DFT results

Crystal & Symmetry & Case & Method & Shear modulus (Hill average) [GPa] & Young's modulus (Hill average) [GPa] & Energy relative to the unstrained cell [meV/atom] & Mean in-plane stress, positive in tension [GPa] & Poisson's ratio (Hill average) \\
\hline
GeO4Sn & I-4m2, no. 119 & -3% biaxial strain in the (100) plane & DFT (PBEsol) & 59.43 & 161.3 & 23.90 & -10.83 & 0.357 \\